compound & system & functional & remark & surface energy [J/m²] \\
\hline
CaF2-type NiSi$_2$ (111) & 15.6 Å film & DFT (LDA) & doubtful: it includes the strain energy of another functional's geometry & 1.28 \\